PBEsol gives BaZn2Sn [R-3m] an elastic constant C13 of 27.74 GPa, an elastic constant C33 of 42.64 GPa, an elastic constant C44 of 21.11 GPa, a Drude plasma energy (mean over directions) of 4.658 eV, a Drude plasma energy (in the basal plane) of 4.926 eV and a resistivity times mean free path, ρλ (mean over directions) of 14.07 10⁻¹⁶ Ω m².